Calculated properties

r²SCAN run on B4P2AsSb (Pmm2, no. 25), 10 GPa finished: mean atomic volume = 13 A^3/atom
r²SCAN run on Sc4Pt4Bi3Sb (P-43m, no. 215) finished: polycrystalline shear wave velocity = 2.184 km s⁻¹, Debye temperature from elastic constants = 257.6 K
optB86b-vdW run on In5SnBiSb2Te (P1, no. 1) (remark: doubtful: it includes the strain energy of another functional's geometry) finished: E_mix (ref. In5SnSb3Te and In5SnBi3Te, both P1) = 0.794 meV/atom
PBEsol run on AuIrSe2 (R-3m, no. 166) finished: hole eff. mass (directional harmonic avg.) = 0.662 m_e, shear modulus (VRH average) = 28.98 GPa, Hill Young's modulus E_H = 79.83 GPa, single-crystal elastic constant C11 = 139.1 GPa, single-crystal elastic constant C12 = 62.67 GPa
r²SCAN run on BaV2P2 (I4/mmm, no. 139) finished: enthalpy of formation = -1.0 eV atom⁻¹
r2SCAN+D3(BJ) run on CsKHfF6 (P312, no. 149) finished: theoretical lowest direct bandgap = 7.632 eV
DD-r2SCANH run on Bi2Sb2SSeTe4 (Cm, no. 8), +2% strain applied along the [001] axis finished: theoretical band gap E_g = 0.6 eV
PBEsol run on VMoP2 (Pmc21, no. 26) finished: bulk modulus = 195 GPa